{"compound": "K2HgSiSe4", "space_group": "#121", "system": "uniaxial strain ε = +1.2% along [001]", "method": "vdW-DF2", "average volume per atom [Å^3/atom]": 30.5}